Calculated properties

formula  case  functional  remark  ¹⁷O QCC (C_Q) [MHz]
a-InGaZnO4 (low density, 5.53 g/cc)  O atom (bonded to 3 In; 2.77 Å from the defect) at an O vacancy holding one H (charge +1; as H on metal; the missing O was bonded to 3 In and 1 Ga; nearest metals Ga at 1.9 Å, In at 2.5 Å, In at 2.5 Å, In at 2.6 Å and Ga at 3.3 Å)  HSE06 on r²SCAN geometries  such values missed their lab check; a learned potential made the glass  3.87